Computed values

an N dangling bond (backed by two Ga and one Al) with Se in place of the N near the interface of Al2O3 on Al0.25Ga0.75N(0001) (1.3 Å into the Al0.25Ga0.75N from interface 2, the N face, (000-1), of Al0.25Ga0.75N against Al2O3) was studied in hybrid DFT (HSE06) (remark: one site in one model; not checked against measurements), where its passivation reaction energy (negative if exothermic) exchanging atoms with trigonal Se and N2 molecules (Fermi level at mid-gap of Al0.25Ga0.75N) equals -0.83 eV.